K2PdCl6 (Fm-3m) by DFT-PBE -> net magnetic moment 0.00 μB per atom
Zn2Ba5ON4 (I4/mmm) by DFT-r2SCAN -> net magnetic moment 0.00 μB per atom
Mn2Li10O7 (C2) by DFT-PBE -> net magnetic moment 0.00 μB per atom
AlBeCsP2 (I-4m2) by DFT-r2SCAN -> net magnetic moment 0.00 μB per atom